CaGeN4SiZn (I-4), +2% equibiaxial strain in (001), other strain components zero by r²SCAN → energy relative to the unstrained cell 10.54 meV/atom, mean in-plane stress, positive in tension 7.014 GPa
Eu2H3Cl (P-3m1), +2.4% biaxial strain in the (0001) plane by HSE06 → magnetic moment 2.33 μB per atom